DFT results

Task: estimate the r2SCAN+rVV10 result for Y₂InS (R3̄m).
Answer: ħω_p 3.73 eV, RMS Fermi velocity 5.40 ×10⁵ m/s, ρ·λ 19.9 ×10⁻¹⁶ Ω m², lowest free-carrier plasma energy 3.22 eV, maximum plasma frequency 3.96 eV and resistivity–mean free path product along the best axis 18.3 ×10⁻¹⁶ Ω m²

Q: What does DFT-r2SCAN give for Ba₂Ag₅Ge₃ (P4̄m2)?
A: The ħω_p is 3.58 eV, the RMS Fermi velocity is 5.79 ×10⁵ m/s, the ρ·λ is 24.3 ×10⁻¹⁶ Ω m², the lowest free-carrier plasma energy is 1.61 eV, the maximum plasma frequency is 4.23 eV and the resistivity–mean free path product along the best axis is 17.8 ×10⁻¹⁶ Ω m².